Compound	Space group	Method	Density [g/cm³]	avg. NN distance r<sub>NN</sub> [Å]	Cell length a [Å]	Lattice parameter c [Å]	Average nearest-neighbor distance at the 4-coordinate Pb site [Å]
tetragonal MgHg<sub>2</sub>Pb<sub>2</sub>Se<sub>5</sub>	I-4m2	HSE06 hybrid DFT	6.293	2.739	4.459	32.77	2.942